DFT results

compound; symmetry; system; functional; remark; Hall carrier concentration nH at 295 K (from the magnitude of the mean RH) [×10²² cm⁻³]; 295 K Hall mobility per nm of MFP [cm2/V·s]
cubic TlSc3C; Pm-3m; at the r2SCAN equilibrium geometry; r2SCAN + Boltzmann transport with a constant mean free path; "this method missed its lab check; its Fermi surface is small, so slight doping could change this greatly"; 0.0361; 4.47
cubic Ir2P; Fm-3m; at the r2SCAN equilibrium geometry; LAK + Boltzmann transport with a constant mean free path; "the same calculation in r2SCAN missed its lab check; the lattice has imaginary phonons at 295 K in one or more functionals"; 2.79; 2.44
tetragonal NiLaSi; I41md; at the r2SCAN equilibrium geometry; HSE06 + Boltzmann transport with a constant mean free path; the same calculation in r2SCAN missed its lab check; 2.84; 1.08
monoclinic Ni7Zr2; C2/m; structure optimized with r2SCAN, axes chosen so that b > c > a; PBEsol + Boltzmann transport with a constant mean free path; the same calculation in r2SCAN missed its lab check; 5.62; 0.846
Ca2In; Pnma; r2SCAN structure, axes b < a < c; PBEsol + Boltzmann transport with a constant mean free path; the same calculation in r2SCAN missed its lab check; 1.41; 1.21
orthorhombic RhNb; Pmma; structure optimized with r2SCAN, axes chosen so that a > c > b; r2SCAN + Boltzmann transport with a constant mean free path; this method missed its lab check; 5.81; 1.32
B33 PdZr; -; structure optimized with r2SCAN, axes chosen so that b > c > a; PBEsol + Boltzmann transport with a constant mean free path; "the same calculation in r2SCAN missed its lab check; the lattice has imaginary phonons at 295 K in one or more functionals"; 2.82; 1.31
B20 PtAl; P213; r2SCAN structure; LAK + Boltzmann transport with a constant mean free path; the same calculation in r2SCAN missed its lab check; 0.409; 3.83
orthorhombic Al2CuIr; Cmme; structure optimized with r2SCAN, axes chosen so that b > c > a; r2SCAN + spin-orbit coupling + Boltzmann transport with a constant mean free path; "the same calculation in r2SCAN missed its lab check; so anisotropic that a polycrystal's value can lie far from the mean"; 2.60; 0.323
Hf2Pd2In; P4/mbm; r2SCAN structure; LAK + Boltzmann transport with a constant mean free path; "the same calculation in r2SCAN missed its lab check; so anisotropic that a polycrystal's value can lie far from the mean"; 4.15; 0.921
orthorhombic In2PdCa; Cmcm; structure optimized with r2SCAN, axes chosen so that b > c > a; HSE06 + Boltzmann transport with a constant mean free path; the same calculation in r2SCAN missed its lab check; 6.79; 0.578
YCo2B2; I4/mmm; r2SCAN structure; HSE06 + Boltzmann transport with a constant mean free path; the same calculation in r2SCAN missed its lab check; 3.32; 1.24
Sc3NiSi3; C2/m; r2SCAN structure, axes b < a < c; LAK + Boltzmann transport with a constant mean free path; the same calculation in r2SCAN missed its lab check; 1.58; 1.61
cubic AlLa3; Pm-3m; at the r2SCAN equilibrium geometry; HSE06 + Boltzmann transport with a constant mean free path; "the same calculation in r2SCAN missed its lab check; the lattice has imaginary phonons at 295 K in one or more functionals"; 20.9; 0.255
cubic Bi3Ba; Pm-3m; at the r2SCAN equilibrium geometry; PBEsol + Boltzmann transport with a constant mean free path; "the same calculation in r2SCAN missed its lab check; without dispersion, so weakly bound layers or chains may lie too far apart; the lattice has imaginary phonons at 295 K in one or more functionals"; 4.08; 1.12
orthorhombic In7SrK2; Cmcm; r2SCAN-relaxed structure, a < b < c; PBEsol + Boltzmann transport with a constant mean free path; the same calculation in r2SCAN missed its lab check; 1.46; 1.09